[r2SCAN+rVV10] uncovered GaN(10-10), band of the antisymmetric deformation of CH3 bonded to N (mixed with the umbrella of CH3 bonded to N; 17 modes per cell) at the reacting site after the step Hf(NMe2)4 → Hf(NMe2)3* + NMe2*, 1.0 nm² per periodic cell (remark: the product may have lower forms): ω_harm (intensity-weighted mean) = 1470 cm-1, ν̃_harm with H replaced by ²H = 1061 cm-1
[PBE0-D3(BJ)//ωB97X-D3(BJ)] the gas-phase protolysis BBr2OCH3 + CH3OH → BBr(OCH3)2 + HBr (remark: the same calculation in ωB97M-V missed its lab check on activation energies): ΔH‡ (298 K, singlet path, vs. separated reactants) = -1.5 kJ/mol
[HSE06 ΔSCF] SiO2 on Si(001), Si atom (bonded to 1 H at 1.60 Å and 3 Si at 2.32 to 2.35 Å; bonded to the added H; 6.2 Å into the Si from the interface) at interstitial H (charge +1; 7.0 Å into the Si from the interface) in a stack (remark: atoms' shifts narrowly missed their lab check; one small model of the interface; the frozen core made Si's shifts 12% too large in test molecules): ΔBE(Si 2p) vs. the interior mean of defect-free Si = 1.13 eV
[BEEF-vdW on rev-vdW-DF2 geometries] bare (10-10) surface of AlN, ordered monolayer of the thiol C11H25NS (R-SH → RS* + H*, R = 11-aminoundecyl, H* on a surface anion), Γ = 3.24 molecules nm⁻², 1/cell (remark: this kind of calculation missed its lab check; such changes were mostly too negative): work function change upon coating (vacuum level shift, no band bending) = -1.70 eV
[ωB97M(2) with measured sublimation enthalpies] reaction Pt(CH2CHCH2)2(g) + 2 CH3CH2I(g) + H2(g) → Pt(s) + 5 C2H4(g) + 2 HI(g) (remark: the same calculation in ωB97M-V missed its lab check): ΔH_rxn(298 K) = 1.39 eV
[DD-PBE0 on HSE06 geometries] monoclinic Ga2O3, (Zn_{Ga} + Ge_{Ga}) complex, S = 1/2 center of charge +1 and roughly C1 symmetry, on one Ga site coordinated by 4 O at 1.84 Å on average and another by 4 O at 1.84 Å on average: total gallium spin population = -0.02 electrons, total germanium spin population = 0.00 electrons, total oxygen spin population = 1.02 electrons, total zinc spin population = 0.00 electrons
[r2SCAN with HSE06 band edges] InAlP2 [P-4m2], Bi on Al's site, with the pure elements as reservoirs (remark: not checked against measurements): defect formation energy with EF halfway between the VBM and CBM = 2.96 eV, equilibrium charge state for a mid-gap Fermi level = 0.00 e
[optB88-vdW//rev-vdW-DF2] hydrogen transfer to the surface (SiH3Cl* → SiH2Cl* + H*) on Si-terminated Mo3Si(110) with an initial Si adatom density of 8.9 nm⁻², slab cell with a surface area of 1.35 nm² (remark: the same calculation in rev-vdW-DF2 missed its lab check on clean surfaces' barriers): activation barrier relative to the adsorbed reactant = 0.55 eV, reverse activation barrier from the separately adsorbed products = 1.28 eV, transition-state energy relative to the gas-phase reactant = 0.07 eV
[RPBE on r2SCAN geometries] Be atom dissolved interstitially in amorphous MoN, optimized from starting points in the largest free-volume pockets, avg. over sites (remark: not checked against measurements; a learned potential made the glass; an estimate, as the glass settled further at some sites): E_sol vs. bulk Be = -0.45 eV
[BEEF-vdW on rev-vdW-DF2 geometries] TiO2(101) (anatase, clean surface), ordered monolayer of the thiol C6HF5S (R-SH → RS* + H*, R = pentafluorophenyl, H* on a surface anion), Γ = 2.07 molecules nm⁻², 2/cell (remark: this kind of calculation missed its lab check; such changes were mostly too negative): work function change upon coating (vacuum level shift, no band bending) = 0.45 eV
[optB86b-vdW on r2SCAN geometries] TiN [Fm-3m], vacancy-assisted scandium migration, substitutional on the Ti site, paired with V_Ti (remark: the same calculation in r2SCAN missed its lab check): activation energy of diffusion at a fixed vacancy concentration = 3.86 eV
[r2SCAN+rVV10] a bilayer of PtSSe (S-Pt-Se from the bottom) on PtSe2 in AbC AcB stacking, sites lettered from the bottom, anions in capitals, strained to a common lattice (remark: not checked against measurements): d_int (distance between the layers' facing atomic planes) = 2.917 Å, electrostatic potential offset between vacuum plateaus (top minus bottom) = 606.9 mV, rigid-layer shear mode frequency = 16.7 cm-1, layer-breathing mode (LBM) frequency for rigid layers = 26.7 cm-1, interlayer charge transfer (electrons moved from the lower to the upper layer) = 3.57 ×10¹² cm⁻²
[rev-vdW-DF2] Mo(110) with no preadsorbed species, band of the C-H stretch of CH3 bonded to N (the lower in wavenumber of 2 such; 2 modes per cell) at the reacting site before the step NMe2* → MeN=CH2* + H* (earlier: NMe2 is adsorbed alone), 1.1 nm² per periodic cell (remark: such values missed their lab check in r2SCAN+rVV10): ω_harm (intensity-weighted mean) = 2781 cm-1
[PBEsol on r2SCAN geometries] Ti at an Ni site in a-Ni60Nb40, site-averaged (remark: not checked against measurements; a learned potential made the glass; only 2 sites gave a value): E_sub (vs. bulk Ti and bulk Ni) = 0.52 eV
[r2SCAN ΔSCF on HSE06 geometries] Si3N4 on Si(111), N atom (bonded to 3 Si at 1.74 to 1.82 Å; 3.4 Å from the defect's centre; 0.7 Å into the amorphous Si3N4 from the interface) at an N vacancy (charge -1; 1.2 Å into the amorphous Si3N4 from the interface) in a stack (remark: atoms' shifts narrowly missed their lab check; one small model of the interface): XPS binding-energy shift of N 1s from the same atom's defect-free value = -0.82 eV
[binary-encounter-Bethe (BEB) theory on G0W0 levels//ωB97X-D3(BJ)] gaseous WF6(SMe2), name: (dimethyl sulfide)hexafluorotungsten (remark: not checked against measurements): electron collisional ionisation rate coefficient in a Maxwellian plasma with kT_e = 2 eV = 1.5e-16 m³/s, electron collisional ionisation rate coefficient in a Maxwellian plasma with kT_e = 3 eV = 1.7e-15 m³/s, electron collisional ionisation rate coefficient in a Maxwellian plasma with kT_e = 5 eV = 1.5e-14 m³/s, electron collisional ionisation rate coefficient in a Maxwellian plasma with kT_e = 10 eV = 1e-13 m³/s
[r2SCAN] H at an O vacancy site in amorphous In La oxide with In and La in the atomic ratio 5:1 (remark: a learned potential made the glass; not checked against measurements; leaves out levels buried in the valence band; some of its traps are shallow in r2SCAN, and may ionise in a larger cell): scatter (standard deviation) over sites of the occupied Kohn-Sham defect level, q = -1 = 0.44 eV
[optB88-vdW//rev-vdW-DF2] reaction Cu(hfac)2* → Cu(hfac)* + hfac* on Al/Cu-terminated θ-CuAl2(101), hfac: hexafluoroacetylacetonate (remark: the same calculation in rev-vdW-DF2 missed its lab check; the program warned about an electronic state; it probably has a faster way to split; no saddle was found on the path; further bonds break past the saddle; the top lies below the separated reactants or products): energy of the highest point on the proposed path relative to the gas-phase reactant = -4.32 eV
[RPBE//r2SCAN+rVV10] amorphous SiO2 with 4.1 OH per nm², reaction O-H* + SiH3(NiPr2) → O-SiH2(NiPr2)* + H2 (first ligand exchange), 1.45 nm² cell (remark: not checked against measurements; one patch of a glass that a learned potential made): pre-reaction adsorption energy (negative = energetically favorable) = 0.29 eV
[r2SCAN] amorphous indium gallium zinc oxide with an atomic ratio of In:Ga:Zn = 1:2:1, Ga atom (bonded to 4 O; 2.88 Å from the defect) at an O vacancy holding one H (charge +1; as H on metal; the missing O was bonded to 2 Ga and 1 Zn; nearest metals Ga at 1.7 Å, Zn at 2.2 Å, Ga at 2.9 Å, Ga at 3.0 Å and Zn at 3.3 Å) (remark: not checked against measurements; a learned potential made the glass; includes a lasting rearrangement of the glass; without the cell's charged background, about 0.2 eV higher per unit of positive charge; with the core hole its sign may differ): initial-state Ga 1s core-level shift (CLS) from the mean Ga binding energy in the defect-free film = 0.71 eV, Ga 1s binding energy shift without final-state effects, relative to the same atom in the absence of the defect = 0.71 eV
[r2SCAN] a-In-Zn-O (cation ratio In:Zn = 1:1), O atom (bonded to 4 In; 3.90 Å from the defect) at an O vacancy holding two H (charge +2; as one H on metal and a hydroxyl; the missing O was bonded to 3 In and 1 Zn; nearest metals Zn at 1.8 Å, In at 2.2 Å, In at 2.3 Å, In at 2.8 Å and In at 3.0 Å) (remark: not checked against measurements; a learned potential made the glass; without the cell's charged background, about 0.2 eV higher per unit of positive charge; with the core hole its sign may differ): initial-state O 1s core-level shift (CLS) from the mean O binding energy in the defect-free film = -0.02 eV, O 1s binding energy shift without final-state effects, relative to the same atom in the absence of the defect = 0.09 eV
[RPBE//r2SCAN+rVV10] bare Co(0001) following hydrogen adsorption, 28.5 × 10¹⁴ cm⁻² H added, reaction H(g) → H(surface), 0.63 nm² slab cell (remark: r2SCAN+rVV10 missed its lab check; a lower structure may exist; its electronic state is in doubt): average ΔE of reaction over the coverage range from zero to the present coverage = -2.38 eV
[r2SCAN+rVV10 on rev-vdW-DF2 geometries] bare (110)-oriented tungsten surface, ordered monolayer of the phosphonic acid C11H26NO3P (R-PO(OH)2 → RPO3H* + ½ H2, R = 11-aminoundecyl) (remark: not checked against measurements; a small difference, which magnifies errors): ΔE_rxn per additional molecule for a coverage change from 3.54 to 4.04 nm⁻² (exothermic if negative) = -3.9 eV, ΔE_rxn per additional molecule for a coverage change from 4.04 to 4.72 nm⁻² (exothermic if negative) = -5.4 eV
[LAK on r2SCAN geometries] InSb (F-43m) with C replacing 1.56% of the Sb atoms (2.3×10²⁰ cm⁻³), neutral dopants in a periodic supercell, lattice constants fixed at the undoped r2SCAN+rVV10 values, without SOC (remark: the same calculation in HSE06 missed its lab check): theoretical ΔEg on doping (host-like band edges) = -0.140 eV